Simulation summary

When Pca2₁ HfO2:N (3.12% anion-site substitution, 1.56% of O sites vacant for charge compensation) ((111) layer strained 0% along both in-plane axes, Hf32O61N2 cell, single ferroelectric domain, long axis labeled 1, polarized along axis 3 relative to the fluorite structure) is calculated with r2SCAN meta-GGA (remark: not checked against measurements), the elastic constant C11 is 386 GPa, the elastic constant C22 is 409 GPa, the elastic constant C33 is 415 GPa, the elastic constant C23 is 135 GPa, the elastic constant C13 is 113 GPa and the elastic constant C12 is 147 GPa.
We ran RPBE//r2SCAN+rVV10 on the etch step (*Si)3SiBr + HF(g) → (*Si)3SiF + HBr(g) (HF replacing Br) on slab of Si(111) whose top-layer atoms are each capped with one Br (simulation box with 1.15 nm² in-plane area) (remark: r2SCAN+rVV10 missed its lab check on barriers; a higher saddle may lie on the way) and found that its activation barrier (from the adsorbed state) is 2.01 eV, its transition-state energy (relative to the separated reactants) is 2.00 eV and its reverse barrier (from the adsorbed products) is 2.50 eV.
When an O atom (bonded to 2 In and 1 Zn; 3.29 Å from the defect) at an O vacancy holding two H (charge 0; as two H on metals; the missing O was bonded to 2 In, 1 Ga and 1 Zn; nearest metals Zn at 2.0 Å, Ga at 2.4 Å, In at 2.5 Å, In at 2.5 Å and Ga at 3.3 Å) in amorphous InGaZnO4 of low density (4.75 g/cm³) is calculated with r2SCAN meta-GGA (remark: not checked against measurements; a learned potential made the glass; with the core hole its sign may differ), the initial-state O 1s binding-energy shift (relative to its element's mean in the defect-free film) is -0.31 eV and the initial-state O 1s binding-energy shift (relative to the same atom without the defect) is 0.07 eV.
When the gas-phase dissociative ionization e⁻ + SiMe3(NEt2) → SiMe2(NEt2)⁺ + CH3 + 2 e⁻ is calculated with r2SCAN-D4//ωB97X-D3(BJ) (remark: not checked against measurements), the thermochemical threshold energy at 0 K is 8.92 eV.
We ran r2SCAN+rVV10 on Ge-doped o-ZrO2 (Pca2₁) at 6.25% of the cation sites, with the dopants layered in successive adjacent cation planes perpendicular to b (crossing pathway (O through the cation planes, via Pbcm), uniform ferroelectric switching in a Zr30Ge2O64 supercell at zero stress) (remark: this method missed its lab check; real films switch at far lower fields) and found that its intrinsic coercive field from the path's steepest slope (forward) is 16.9 MV/cm and its intrinsic coercive field from the path's steepest slope (backward) is 17.2 MV/cm.
When an intermediate of the gas-phase ligand exchange InCp + AlH3 → InH + AlH2Cp (2S+1 = 1, both reactant-side and product-side bonds present) is calculated with r2SCAN-D4//ωB97X-D3(BJ) (remark: not checked against measurements), the enthalpy at 298 K relative to the separated reactants is -62.3 kJ/mol.
We ran harmonic transition-state theory on optB88-vdW//rev-vdW-DF2 on RuF* → Ru* + F* on Ru(0001) (remark: the same calculation in rev-vdW-DF2 missed its lab check on barriers) and found that its log10 of the forward rate constant in s⁻¹ (200 °C) is 1.3, its log10 of the forward rate constant in s⁻¹ (300 °C) is 3.3, its log10 of the forward rate constant in s⁻¹ (400 °C) is 4.7 and its log10 of the backward rate constant in s⁻¹ (300 °C, per site at unit coverages) is 9.4.
We ran HSE06 hybrid DFT on a lithium-on-aluminum substitution in alpha-Al2O3 (q = -2) and found that its on-site force constant of Li (softest direction) is 4.1 eV/Å², its on-site force constant of Li (intermediate direction) is 6.7 eV/Å² and its on-site force constant of Li (stiffest direction) is 6.7 eV/Å².
We ran ωB97M-V/C-PCM//B3LYP-D4 with no outer waters and a literature proton hydration energy on the loss of H⁺ from the neutral complex [MoO2(C2O4)(H2O)2] to give [MoO2(C2O4)(OH)(H2O)]⁻ in water (ligand, in any protonation state: oxalate) (remark: the same calculation in ωB97M-V/SMD missed its lab check) and found that its pKa at 25 °C is -11.0.
When a lithium-on-gallium substitution in wurtzite GaN (P63mc, no. 186) (charge +1, spin 3/2, about Cs symmetry, nucleus: Ga with 4 N at 1.93 to 1.95 Å, 1.95 Å from the atom with the most spin, mean of 2 alike) is calculated with HSE06 hybrid DFT (remark: a lower, rearranged state exists; the ground state is unsure; the isotropic part lacks core polarization), the principal ⁶⁹Ga hyperfine value (smallest in size) is -37.4 MHz, the principal ⁶⁹Ga hyperfine value (middle in size) is -40.6 MHz and the principal ⁶⁹Ga hyperfine value (largest in size) is -41.3 MHz.
We ran r2SCAN-D4//ωB97X-D3(BJ) on gaseous CHClI (name: chloroiodomethyl radical) (remark: not checked against measurements) and found that its vertical ionization energy is 8.15 eV, its vertical electron affinity is 0.42 eV, its adiabatic electron affinity is 1.53 eV and its anion vertical detachment energy is 2.42 eV.
We ran BEEF-vdW on rescaled rev-vdW-DF2 geometries on P in place of one N atom 4.3 Å below the TiN(100) surface (remark: the same calculation in rev-vdW-DF2 missed its lab check on pure metals) and found that its substitution energy (P taken from gaseous PH3 minus 3/2 H2, N returned to gaseous NH3 minus 3/2 H2) is 3.16 eV.
When the protonolysis reaction Ni(CH2CHCH2)2(g) + HCl(g) → Ni(CH2CHCH2)Cl(g) + CH3CHCH2(g) is calculated with transition-state theory with Eckart tunneling on ωB97M-V//ωB97X-D3(BJ) (remark: this method missed its lab check on rates), the log10 of the rate constant in cm³ molecule⁻¹ s⁻¹ (100 °C, high-pressure limit) is -18.8, the log10 of the rate constant in cm³ molecule⁻¹ s⁻¹ (200 °C, high-pressure limit) is -17.6, the log10 of the rate constant in cm³ molecule⁻¹ s⁻¹ (300 °C, high-pressure limit) is -16.7 and the log10 of the rate constant in cm³ molecule⁻¹ s⁻¹ (400 °C, high-pressure limit) is -16.1.
We ran LAK on r2SCAN geometries on a Zn atom (bonded to 5 O; 2.45 Å from the defect) at interstitial H (charge -1; as a hydroxyl; nearest metals Zn at 2.4 Å, Zn at 2.5 Å, In at 2.6 Å, In at 2.6 Å and In at 2.8 Å) in a-In-Zn-O (cation ratio In:Zn = 1:2) (remark: such values missed their lab check; a learned potential made the glass; it may ionize in a larger cell; metals trap two of the electrons, and in HSE06 such forms are almost never as stable as charge +1; includes a lasting rearrangement of the glass) and found that its quadrupole coupling C_Q of ⁶⁷Zn is -13.4 MHz.
We ran HSE06 hybrid DFT on zinc at an interstitial site in low quartz (SiO2) (remark: a lower state may be missing; the host's gap may be too narrow; this method missed its lab check) and found that its transition level above valence band (0/-2) is 6.96 eV and its transition level below conduction band (0/-2) is 0.86 eV.
When a Ga atom (bonded to 5 O at 1.86 to 2.09 Å) in In-Ga-Zn oxide (amorphous, 2:1:1 metal atomic ratio) (defect-free, melt-quenched sample 7) is calculated with LAK on r2SCAN geometries (remark: such values missed their lab check; a learned potential made the glass), the quadrupole coupling C_Q of ⁷¹Ga is -17.3 MHz.
We ran HSE06 hybrid DFT on a magnesium vacancy in rock salt MgO (charge 0, spin 1, about D4h symmetry, nucleus: Mg with 6 O at 2.01 to 2.23 Å, 2.23 Å from the atom with the most spin, mean of 2 alike) (remark: HSE06, which gave the structure, may spread the hole too far; the isotropic part lacks core polarization) and found that its principal ²⁵Mg hyperfine value (smallest in size) is 1.94 MHz, its principal ²⁵Mg hyperfine value (middle in size) is 3.23 MHz and its principal ²⁵Mg hyperfine value (largest in size) is 3.23 MHz.
We ran RPA+rSE@PBEsol//r2SCAN+rVV10 on AlMe2Cl adsorbed on hydroxylated wurtzite ZnO(10-10), with 3.0 terminal OH, 3.0 bridging OH and 3.0 H2O per nm² (molecular adsorption, coverage 0.75 nm⁻²) (remark: not checked against measurements; counts from the monomer, though the vapour can be largely dimers; a bond of the surface opens) and found that its adsorption energy (negative if bound) is -1.92 eV.
When adsorbed CH3C on the (211) surface of rhodium (slab area 1.07 × 10⁻¹⁴ cm² per cell) is calculated with rev-vdW-DF2, the mean formation energy per adsorbate (9.4 per nm², against CH4(g) and H2(g)) is 1.45 eV and the mean formation energy per adsorbate (11.2 per nm², against CH4(g) and H2(g)) is 1.79 eV.
When a C atom (in C14H17Ru; bonded to 2 H and 2 C; one of 2 alike) of the adsorbed product of the step Ru(EtCp)2 → C14H17Ru* + H* (Ru(EtCp)2 dissociates at a C-H bond of an ethyl's CH3) on clean Ir(111) (0.98 nm⁻² coverage) is calculated with r2SCAN+rVV10 (remark: the product may have lower forms), the bond length C-H is 1.10 Å, the shortest bond length C-C is 1.49 Å, the longest bond length C-C is 1.53 Å and the height above the adsorbate-free surface's top heavy atom is 3.4 Å.
We ran PBEsol (partly with r2SCAN force constants) + T-matrix and Boltzmann transport on Na on Al's site in wurtzite AlN (P63mc) (charge -2, no free-carrier scattering, 1e20 defects/cm³, averaged over directions) (remark: the same calculation in r2SCAN missed its lab check on dopants that give free carriers; the defect's scattering is probably a little low) and found that its lattice thermal conductivity at 300 K (with only the defect's force-constant change) is 153 W/(m K).
We ran r2SCAN+rVV10 on a free-standing (110) film of 8 cation layers cut from monoclinic (P21/c) HfO2 (with 1 H2O taken up on each face per 38 Å² cell) (remark: not checked against measurements) and found that its mean bond length in cation layer 1 (counted from the surface, mean of both faces) is 2.082 Å, its mean bond length in cation layer 2 (counted from the surface, mean of both faces) is 2.126 Å, its mean bond length in cation layer 3 (counted from the surface, mean of both faces) is 2.119 Å and its mean bond length in cation layer 4 (counted from the surface, mean of both faces) is 2.124 Å.
We ran harmonic transition-state theory on rev-vdW-DF2 on CH3C(CH3)O* → CH3C(CH2)O* + H* on Cu(111) (remark: this method missed its lab check on barriers) and found that its log10 of the forward rate constant in s⁻¹ (200 °C) is 3.5, its log10 of the forward rate constant in s⁻¹ (300 °C) is 5.0, its log10 of the forward rate constant in s⁻¹ (400 °C) is 6.1, its log10 of the backward rate constant in s⁻¹ (300 °C, per site at unit coverages) is 8.0 and its log10 of the reaction probability per collision from the gas (300 °C) is -7.8.
When an S atom (in C2H5S; bonded to C, and to Zr of the surface; accepting 2 H bonds from O) of reacted EtSH (split into C2H5S (on Zr) and H (on O)) on hydroxylated monoclinic ZrO2(-111) surface (4.5 bridging OH/nm²) (0.75 nm⁻² coverage) is calculated with PBEsol ΔSCF on r2SCAN+rVV10 geometries (remark: its lab check passed, but had no case like this; other products may be lower), the core-level S 2p3/2 binding energy (from the vacuum level of the adsorbate-free surface, calibrated to one measured line) is 166.16 eV.
When Si(OH)2F–OSi(OH)3 + H2O (aqueous Si–O cleavage assisted by H3PO4, SiO2 cluster model) (associative attack at 1 molar etchant, with 3 more water molecules included explicitly) is calculated with r2SCAN-D4/SMD//B3LYP-D4 (remark: this method missed its lab check; in ωB97M-V/SMD it lies below a neighboring minimum, so is no barrier from that side), the Gibbs energy of the second transition state relative to the separated reactants (2 H transfers, 25 °C) is 33.2 kJ/mol and the Gibbs energy of the third transition state relative to the separated reactants (Si-O breaks, 25 °C) is 41.2 kJ/mol.
We ran DFT-LDA on a 5-layer stack of BN in Ab Bc Ab Ba Cb stacking (sites lettered from the bottom, anions in capitals) (remark: not checked against measurements) and found that its valence band maximum relative to the vacuum above is -6.137 eV and its conduction band minimum relative to the vacuum above is -2.150 eV.
We ran HSE06 hybrid DFT on a sulfur-on-oxygen substitution in rutile GeO2 and found that its distance from the S atom to its nearest neighbour, O (charge +2) is 1.65 Å, its displacement of the S atom from the lattice site (charge +2) is 0.58 Å, its distance from the S atom to its nearest neighbour, Ge (charge +1) is 2.17 Å, its displacement of the S atom from the lattice site (charge +1) is 0.10 Å, its distance from the S atom to its nearest neighbour, Ge (charge 0) is 2.11 Å and its displacement of the S atom from the lattice site (charge 0) is 0.30 Å.
When a shorted capacitor of polar (Pca21) Hf0.5Zr0.5O2 (001) between W(110) electrodes (8 cation planes thick, ordered alloy, bcc W strained to fit the film, abrupt single-domain model, polarization counted from cubic fluorite, with 1/2 N added for each outermost cation at its top interface, polarized away from the top interface) is calculated with LDA on r2SCAN+rVV10 geometries (remark: the same calculation in HSE06 missed its lab check), the electron barrier (interface that the polarization points away from) is 1.49 eV, the electron barrier (interface that the polarization points toward) is 1.57 eV, the hole barrier (interface that the polarization points away from) is 2.51 eV and the hole barrier (interface that the polarization points toward) is 2.44 eV.
When one Zr atom on free-standing monolayer 1H-MoS2 with two neighbouring empty S columns (where it lands, in a periodic sheet of 77 atoms) is calculated with HSE06+rVV10 on r2SCAN+rVV10 geometries, the highest filled level relative to the vacuum (on the atom's side) is -5.76 eV and the lowest empty level relative to the vacuum (on the atom's side) is -4.51 eV.
When W on Ga's site with added H near the interface of amorphous SiO2 on amorphous InGaZnO4 (model 2) (2.5 Å into the amorphous InGaZnO4 from interface 1) is calculated with HISS (remark: one site in one model; includes a wider rearrangement of the stack; the passivant doesn't stay bonded at the defect; an unsure charge correction; its depth differs with its charge; not checked against measurements), the passivation reaction energy (negative if exothermic) exchanging atoms with H2 molecules (Fermi level at mid-gap of amorphous InGaZnO4) is -2.34 eV.
When the gas-phase dissociative electron attachment e⁻ + SiCl(NMe2) → Si(NMe2)⁻ + Cl is calculated with r2SCAN-D4//ωB97X-D3(BJ) (remark: not checked against measurements; a ground state's spin is unsure), the thermochemical threshold energy at 0 K is 4.17 eV.
When an O atom (bonded to 1 In and 3 Zn; 3.71 Å from the defect) at an O vacancy (charge 0; the missing O was bonded to 3 In; nearest metals In at 1.3 Å, In at 2.2 Å, In at 3.0 Å, Zn at 3.3 Å and In at 3.3 Å) in amorphous In-Ga-Zn oxide (In:Ga:Zn = 5:1:6) is calculated with LAK on r2SCAN geometries (remark: such values missed their lab check; a learned potential made the glass; includes a lasting rearrangement of the glass), the quadrupole coupling C_Q of ¹⁷O is -1.30 MHz.